Calculated properties

compound  symmetry  system  method  remark  result
TaN (tantalum(III) nitride)  Fm3̄m  freestanding (100) thin film (t = 0.44 nm), conduction along [001] at 300 K, 2 atomic planes thick  PBEsol on rescaled r2SCAN geometries  not checked against measurements  ballistic conductance normalised to width 8.94 G₀/nm; Sharvin conductance per unit area 1.58 ×10¹⁵ S/m²; Sharvin conductance per unit area relative to the bulk value 1.06; σ/σ_bulk (same constant τ) 0.871
Co (cobalt metal)  P6₃/mmc  freestanding (0001) thin film (t = 3.96 nm), conduction along [112̄0] at 300 K, 20 atomic planes thick  r2SCAN on rescaled PBEsol geometries  not checked against measurements  Sharvin conductance per unit width with EF shifted by -0.2 eV 50.9 G₀/nm; Sharvin conductance per unit width with EF shifted by -0.1 eV 51.7 G₀/nm; Sharvin conductance per unit width with EF shifted by +0.1 eV 54.7 G₀/nm; Sharvin conductance per unit width with EF shifted by +0.2 eV 57.3 G₀/nm
TiSi2  Fddd  free-standing 2.98 nm thick (001) film, with a the shortest axis and c the longest, 14 atomic layers, with 5.1 N atoms/nm² adsorbed in an ordered layer on the top face, 300 K, current along [100]  RPBE on rescaled r2SCAN geometries  not checked against measurements; functionals differ widely on its moments  Sharvin conductance per unit width with EF shifted by -0.2 eV 23.4 G₀/nm; Sharvin conductance per unit width with EF shifted by -0.1 eV 21.7 G₀/nm; Sharvin conductance per unit width with EF shifted by +0.1 eV 19.8 G₀/nm; Sharvin conductance per unit width with EF shifted by +0.2 eV 19.9 G₀/nm
W2N  I41/amd  free-standing 0.79 nm thick (001) film, 12 atomic layers, both faces W-terminated and cut 0.14 Å above the next N layer, 300 K, current along the less conductive in-plane <100> axis  PBEsol on rescaled r2SCAN geometries  not checked against measurements  Sharvin conductance per unit width with EF shifted by -0.2 eV 6.59 G₀/nm; Sharvin conductance per unit width with EF shifted by -0.1 eV 6.56 G₀/nm; Sharvin conductance per unit width with EF shifted by +0.1 eV 4.64 G₀/nm; Sharvin conductance per unit width with EF shifted by +0.2 eV 5.18 G₀/nm
CoSi  P213  free-standing 0.76 nm thick (111) film, 12 atomic layers, unlike faces with the top one Co-terminated and cut 0.71 Å above the next Si layer, with 3 Cl atoms/nm² adsorbed in an ordered layer on the top face, 300 K, current along [1-21]  r²SCAN  not checked against measurements; magnetic here, unlike the bulk, perhaps spuriously; functionals differ widely on its moments  ballistic conductance normalised to width 1.45 G₀/nm; Sharvin conductance per unit area 0.148 ×10¹⁵ S/m²; Sharvin conductance per unit area relative to the bulk value 2.22; σ/σ_bulk (same constant τ) 3.02; majority-spin fraction of the ballistic conductance 98 %; ballistic conductance normalized to the clean-film value in the same crystallographic direction 0.816
TaC (tantalum(IV) carbide)  Fm3̄m  freestanding (111) thin film (t = 0.64 nm), 5 atomic layers, Ta-terminated on both sides, T = 300 K, transport along [101̄]  r²SCAN  not checked against measurements  Sharvin conductance per unit width with EF shifted by -0.2 eV 8.18 G₀/nm; Sharvin conductance per unit width with EF shifted by -0.1 eV 7.01 G₀/nm; Sharvin conductance per unit width with EF shifted by +0.1 eV 5.96 G₀/nm; Sharvin conductance per unit width with EF shifted by +0.2 eV 5.80 G₀/nm
PdSi (palladium monosilicide)  Pnma  freestanding (100) thin film (t = 0.84 nm), slab of 12 atomic planes cleaved to leave Si 0.97 Å above the underlying Pd plane on each face, conduction along [001] at 300 K  RPBE on rescaled r2SCAN geometries  not checked against measurements  ballistic conductance normalised to width 2.35 G₀/nm; Sharvin conductance per unit area 0.214 ×10¹⁵ S/m²; Sharvin conductance per unit area relative to the bulk value 0.485; σ/σ_bulk (same constant τ) 0.259
Al₃Zr (zirconium trialuminide)  I4/mmm  freestanding (101) thin film (t = 1.22 nm), D023, 25 atomic planes, Al on top and bottom, termination cut 0.49 Å over the next Al layer, 300 K, j ∥ [010]  r²SCAN  not checked against measurements  ballistic conductance normalised to width 6.16 G₀/nm; Sharvin conductance per unit area 0.392 ×10¹⁵ S/m²; Sharvin conductance per unit area relative to the bulk value 0.900; σ/σ_bulk (same constant τ) 0.370
Ni₂Al₃  P3̄m1  freestanding (101̄0) thin film (t = 2.84 nm), 25 atomic layers, Al-terminated on both sides, T = 300 K, transport along [0001]  r²SCAN  not checked against measurements  ballistic conductance normalised to width 12.8 G₀/nm; Sharvin conductance per unit area 0.350 ×10¹⁵ S/m²; Sharvin conductance per unit area relative to the bulk value 0.820; σ/σ_bulk (same constant τ) 0.726
HfSi₂ (hafnium disilicide)  Cmcm  freestanding (110) thin film (t = 0.83 nm), 14-layer slab, Si-terminated on both sides, outermost Si–Si interlayer spacing 0.38 Å before relaxation, transport along [11̄0] at 300 K  PBEsol + non-self-consistent spin-orbit coupling on rescaled r2SCAN geometries  not checked against measurements  ballistic conductance normalised to width 2.53 G₀/nm; Sharvin conductance per unit area 0.238 ×10¹⁵ S/m²; Sharvin conductance per unit area relative to the bulk value 0.942; σ/σ_bulk (same constant τ) 0.511
TaP  I41md  free-standing 2.85 nm thick (001) film, 20 atomic layers, unlike faces with the top one Ta-terminated, 300 K, current along the less conductive in-plane <100> axis  PBEsol + non-self-consistent spin-orbit coupling on rescaled r2SCAN geometries  not checked against measurements; functionals differ widely on its moments  ballistic conductance normalised to width 8.97 G₀/nm; Sharvin conductance per unit area 0.245 ×10¹⁵ S/m²; Sharvin conductance per unit area relative to the bulk value 6.86; σ/σ_bulk (same constant τ) 5.47
PtAl2  Fm-3m  free-standing 0.21 nm thick (110) film, 1 atomic layer, 300 K, current along [001]  r²SCAN  not checked against measurements  ballistic conductance normalised to width 2.67 G₀/nm; Sharvin conductance per unit area 0.992 ×10¹⁵ S/m²; Sharvin conductance per unit area relative to the bulk value 1.08; σ/σ_bulk (same constant τ) 0.862
Al₃Ir  P6₃/mmc  freestanding (112̄0) thin film (t = 0.21 nm), 1 monolayer, 300 K, transport along [11̄00]  PBEsol + non-self-consistent spin-orbit coupling on rescaled r2SCAN geometries  not checked against measurements; partly reconstructed from the ideal cut  ballistic conductance normalised to width 2.51 G₀/nm; Sharvin conductance per unit area 0.910 ×10¹⁵ S/m²; Sharvin conductance per unit area relative to the bulk value 3.49; σ/σ_bulk (same constant τ) 2.89
Pt (platinum)  Fm3̄m  freestanding (111) thin film (t = 0.68 nm), thickness: 3 atomic layers, top-side adsorbate: ordered F at 7.5 atoms/nm², temperature: 300 K, transport direction: [12̄1]  PBEsol + non-self-consistent spin-orbit coupling  not checked against measurements  Sharvin conductance per unit width with EF shifted by -0.2 eV 11.9 G₀/nm; Sharvin conductance per unit width with EF shifted by -0.1 eV 12.7 G₀/nm; Sharvin conductance per unit width with EF shifted by +0.1 eV 11.1 G₀/nm; Sharvin conductance per unit width with EF shifted by +0.2 eV 10.7 G₀/nm
Cu  Fm-3m  free-standing 1.24 nm thick (111) film, 6 atomic layers, with 9 Cl atoms/nm² adsorbed in an ordered layer on the top face, 300 K, current along [10-1]  RPBE on rescaled r2SCAN geometries  not checked against measurements; the adsorbed atoms are so close that they probably repel and overlap  Sharvin conductance per unit width with EF shifted by -0.2 eV 15.2 G₀/nm; Sharvin conductance per unit width with EF shifted by -0.1 eV 15.5 G₀/nm; Sharvin conductance per unit width with EF shifted by +0.1 eV 14.8 G₀/nm; Sharvin conductance per unit width with EF shifted by +0.2 eV 15.3 G₀/nm
Au (gold)  Fm3̄m  freestanding (111) thin film (t = 0.71 nm), thickness: 3 atomic layers, top-side adsorbate: ordered N at 6.8 atoms/nm², temperature: 300 K, transport direction: [101̄]  RPBE on rescaled r2SCAN geometries  not checked against measurements  ballistic conductance normalised to width 4.43 G₀/nm; Sharvin conductance per unit area 0.472 ×10¹⁵ S/m²; Sharvin conductance per unit area relative to the bulk value 0.540; σ/σ_bulk (same constant τ) 0.294; ballistic conductance normalized to the clean-film value in the same crystallographic direction 0.507
MoSi₂ (moly disilicide)  I4/mmm  freestanding (110) thin film (t = 2.94 nm), thickness: 13 atomic layers, top-side adsorbate: ordered N at 5.6 atoms/nm², temperature: 300 K, transport direction: [11̄0]  PBEsol on rescaled r2SCAN geometries  not checked against measurements  ballistic conductance normalised to width 6.66 G₀/nm; Sharvin conductance per unit area 0.176 ×10¹⁵ S/m²; Sharvin conductance per unit area relative to the bulk value 1.44; σ/σ_bulk (same constant τ) 0.903; ballistic conductance normalized to the clean-film value in the same crystallographic direction 0.720
Ni (nickel)  Fm3̄m  freestanding (111) thin film (t = 1.2 nm), conduction along [12̄1] at 300 K, 6 atomic planes thick  r2SCAN on rescaled PBEsol geometries  not checked against measurements  ballistic conductance normalised to width 21.9 G₀/nm; Sharvin conductance per unit area 1.41 ×10¹⁵ S/m²; Sharvin conductance per unit area relative to the bulk value 0.838; σ/σ_bulk (same constant τ) 0.913; majority-spin fraction of the ballistic conductance 38 %
MoP  P-6m2  free-standing 3.02 nm thick (0001) film, 19 atomic layers, both faces Mo-terminated, with 5.5 O atoms/nm² adsorbed in an ordered layer on the top face, 300 K, current along [11-20]  PBEsol + non-self-consistent spin-orbit coupling on rescaled r2SCAN geometries  not checked against measurements  Sharvin conductance per unit width with EF shifted by -0.2 eV 20.3 G₀/nm; Sharvin conductance per unit width with EF shifted by -0.1 eV 21.4 G₀/nm; Sharvin conductance per unit width with EF shifted by +0.1 eV 20.4 G₀/nm; Sharvin conductance per unit width with EF shifted by +0.2 eV 19.7 G₀/nm
Al3Hf  I4/mmm  free-standing 1.88 nm thick (112) film, D022 structure, 8 atomic layers, 300 K, current along [11-1]  RPBE on rescaled r2SCAN geometries  not checked against measurements  Sharvin conductance per unit width with EF shifted by -0.2 eV 9.16 G₀/nm; Sharvin conductance per unit width with EF shifted by -0.1 eV 8.48 G₀/nm; Sharvin conductance per unit width with EF shifted by +0.1 eV 8.57 G₀/nm; Sharvin conductance per unit width with EF shifted by +0.2 eV 7.69 G₀/nm
AuAl2  Fm-3m  free-standing 0.35 nm thick (111) film, 3 atomic layers, both faces Al-terminated and cut 0.87 Å above the next Au layer, 300 K, current along [10-1]  r²SCAN  not checked against measurements  ballistic conductance normalised to width 4.61 G₀/nm; Sharvin conductance per unit area 1.03 ×10¹⁵ S/m²; Sharvin conductance per unit area relative to the bulk value 1.45; σ/σ_bulk (same constant τ) 1.35
Ta2N  P-3m1  free-standing 1.47 nm thick (0001) film, 9 atomic layers, both faces Ta-terminated and cut 1.26 Å above the next N layer, 300 K, current along [1-100]  PBEsol + non-self-consistent spin-orbit coupling on rescaled r2SCAN geometries  not checked against measurements  Sharvin conductance per unit width with EF shifted by -0.2 eV 11.5 G₀/nm; Sharvin conductance per unit width with EF shifted by -0.1 eV 10.6 G₀/nm; Sharvin conductance per unit width with EF shifted by +0.1 eV 8.37 G₀/nm; Sharvin conductance per unit width with EF shifted by +0.2 eV 9.92 G₀/nm
CuAl₂ (copper dialuminide)  I4/mcm  freestanding (110) thin film (t = 0.57 nm), 5 atomic planes, both surfaces truncated at the Al plane 1.35 Å above the next Al plane, ordered array of 4.9 Cl adatoms per nm² on the upper surface, current in the [001] direction at 300 K  PBEsol on rescaled r2SCAN geometries  not checked against measurements  Sharvin conductance per unit width with EF shifted by +0.2 eV 3.80 G₀/nm
NbP  I41md  free-standing 1.09 nm thick (112) film, 10 atomic layers, unlike faces with the top one Nb-terminated, with 3.4 H atoms/nm² adsorbed in an ordered layer on the top face, 300 K, current along [1-10]  PBEsol + non-self-consistent spin-orbit coupling on rescaled r2SCAN geometries  not checked against measurements; functionals differ widely on its moments  ballistic conductance normalised to width 3.01 G₀/nm; Sharvin conductance per unit area 0.215 ×10¹⁵ S/m²; Sharvin conductance per unit area relative to the bulk value 3.33; σ/σ_bulk (same constant τ) 1.46; ballistic conductance normalized to the clean-film value in the same crystallographic direction 0.816
RuAl (ruthenium monoaluminide)  Pm3̄m  freestanding (111) thin film (t = 1.12 nm), 13 atomic layers thick, Al-terminated top and bottom, top side covered with 6.5 ordered O adatoms per nm², current in the [101̄] direction at 300 K  PBEsol on rescaled r2SCAN geometries  not checked against measurements  Sharvin conductance per unit width with EF shifted by -0.2 eV 12.1 G₀/nm; Sharvin conductance per unit width with EF shifted by -0.1 eV 11.5 G₀/nm; Sharvin conductance per unit width with EF shifted by +0.1 eV 10.0 G₀/nm; Sharvin conductance per unit width with EF shifted by +0.2 eV 8.82 G₀/nm
Al₃Ti (titanium trialuminide)  I4/mmm  freestanding (112) thin film (t = 2.97 nm), TiAl3-type structure, 13 atomic layers, 300 K, conduction along [11̄0]  RPBE on rescaled r2SCAN geometries  not checked against measurements; functionals differ widely on its moments  ballistic conductance normalised to width 12.2 G₀/nm; Sharvin conductance per unit area 0.315 ×10¹⁵ S/m²; Sharvin conductance per unit area relative to the bulk value 0.659; σ/σ_bulk (same constant τ) 0.407
Cu₃Al  Pmmn  freestanding (100) thin film (t = 0.63 nm), 3-layer slab (a shorter than b), T = 300 K, transport along [001]  RPBE on rescaled r2SCAN geometries  not checked against measurements  Sharvin conductance per unit width with EF shifted by -0.2 eV 7.95 G₀/nm; Sharvin conductance per unit width with EF shifted by -0.1 eV 8.08 G₀/nm; Sharvin conductance per unit width with EF shifted by +0.1 eV 7.60 G₀/nm; Sharvin conductance per unit width with EF shifted by +0.2 eV 7.74 G₀/nm
Al2Sc  Fd-3m  free-standing 0.62 nm thick (110) film, 5 atomic layers, both faces Al-terminated, 300 K, current along [001]  RPBE on rescaled r2SCAN geometries  not checked against measurements; functionals differ widely on its moments  Sharvin conductance per unit width with EF shifted by -0.2 eV 4.45 G₀/nm; Sharvin conductance per unit width with EF shifted by -0.1 eV 5.70 G₀/nm; Sharvin conductance per unit width with EF shifted by +0.1 eV 3.62 G₀/nm; Sharvin conductance per unit width with EF shifted by +0.2 eV 4.24 G₀/nm
PtAl  P2₁3  freestanding (100) thin film (t = 1.22 nm), 10 atomic layers, Al/Pt termination on both surfaces, each cut 0.92 Å above the next Al/Pt layer, ordered Cl adlayer on the top surface at 4.2 atoms/nm², T = 300 K, transport along the higher-conductance in-plane <100> direction  PBEsol + non-self-consistent spin-orbit coupling on rescaled r2SCAN geometries  not checked against measurements  Sharvin conductance per unit width with EF shifted by -0.2 eV 4.86 G₀/nm; Sharvin conductance per unit width with EF shifted by -0.1 eV 3.47 G₀/nm; Sharvin conductance per unit width with EF shifted by +0.1 eV 4.46 G₀/nm; Sharvin conductance per unit width with EF shifted by +0.2 eV 4.45 G₀/nm
Rh  Fm-3m  free-standing 1.21 nm thick (110) film, 9 atomic layers, with 9.8 N atoms/nm² adsorbed in an ordered layer on the top face, 300 K, current along [1-10]  PBEsol on rescaled r2SCAN geometries  not checked against measurements; functionals differ widely on its moments  ballistic conductance normalised to width 23.4 G₀/nm; Sharvin conductance per unit area 1.50 ×10¹⁵ S/m²; Sharvin conductance per unit area relative to the bulk value 0.647; σ/σ_bulk (same constant τ) 0.399; ballistic conductance normalized to the clean-film value in the same crystallographic direction 0.857